Relaxed structures from a DFT study of a free-standing 0.8 nm diameter [110] nanowire of HfN (Fm-3m); 14 atoms per repeat

They can include metastable forms, forms that only their symmetry keeps from distorting, and reference structures, such as a clean host or a free molecule. Many lattices were held, and may come from another functional.

A wire (7 Hf and 7 N atoms), relaxed in PBEsol:
14
Lattice="3.1866 0 0 0 19 0 0 -9.5 16.4545" pbc="T F F"
N 0 4.519 4.775
Hf 0 6.432 5.606
Hf 1.593 3.743 5.757
N 0 2.561 7.028
N 1.593 5.41 7.041
N 0 7.83 7.099
Hf 1.593 7.157 8.197
Hf 1.593 1.892 8.3
Hf 0 4.438 8.367
N 0 6.351 9.634
N 1.593 3.606 9.669
Hf 0 2.764 10.886
Hf 1.593 5.33 10.892
N 0 4.466 11.929

A wire (7 Hf and 7 N atoms, spin-polarized), relaxed in r2SCAN:
14
Lattice="3.1866 0 0 0 19 0 0 -9.5 16.4545" pbc="T F F"
N 0 4.543 4.769
Hf 0 6.484 5.529
Hf 1.593 3.754 5.739
N 0 2.603 7.02
N 1.593 5.388 7.068
N 0 7.825 7.081
Hf 1.593 7.165 8.174
Hf 1.593 1.837 8.298
Hf 0 4.409 8.38
N 0 6.333 9.615
N 1.593 3.613 9.705
Hf 0 2.732 10.949
Hf 1.593 5.335 10.916
N 0 4.479 11.937
